First-principles data

Formula & Case & Functional & Remark & NQCC C_Q for ¹⁷O [MHz] & η$_Q$ \\
\hline
a-InGaZnO$_4$ model prepared by cooling at 270 K/ps & O atom (bonded to 2 In and 1 Ga at 1.84 to 2.16 Å), defect-free, melt-quenched sample 7 & DFT (r2SCAN) & such values missed their lab check; a learned potential made the glass & 5.58 & 0.14 \\
amorphous In-Ga-Zn oxide (In:Ga:Zn = 1:2:1) & O atom (bonded to 1 In and 2 Ga at 1.85 to 2.19 Å), defect-free, quenched sample 3 & DFT (r2SCAN) & such values missed their lab check; a learned potential made the glass & -4.75 & 0.67 \\